monoclinic HfO2(-111), initially bare, with O replaced by 2 F at 5.3 per nm², recoil ejection of HfF4 from the surface, kick along the outward surface normal applied to HfF4 as a unit, bridging ligands included, 3 Hf-O, 1 Hf-F and 4 F-Hf surface bonds, Hf 1.86 Å beneath the topmost atom, 1.31 nm² supercell, T = 0 K by r²SCAN → mean length of its Hf-O bonds to the surface before the kick 2.17 angstrom, interatomic distance in the Hf–F bond to the surface before momentum transfer 2.45 angstrom, mean length of its F-Hf bonds to the surface before the kick 2.14 angstrom, mean Hf-F bond length within the group before the kick 2.13 angstrom, total Bader charge of the group before recoil -0.13 e, Bader effective charge of the struck hafnium atom before momentum transfer 2.74 e